The (010) surface of Sr3NiAg (C2/m) (8.2 Å film) was studied in MACE-MPA-0 (machine-learned potential) (remark: doubtful), where its surface energy γ equals 0.4 J/m^2. Within HSE06, the (110) surface plane of Ag4Al (I4/m) (t_film = 13.5 Å) (remark: doubtful: it includes the strain energy of another functional's geometry) is found to have a surface energy γ of 1.0 J/m^2. The (11-20) surface plane of TiNbMo2N4 (P-6m2) (t_film = 4.3 Å) was studied in MACE-MPA-0 (machine-learned potential), where its surface energy γ equals 2.1 J/m^2. Within EAM (force field), the (100) surface plane of TiTaMo3 (Fmm2) (t_film = 9.5 Å) is found to have a surface energy γ of 2.3 J/m^2.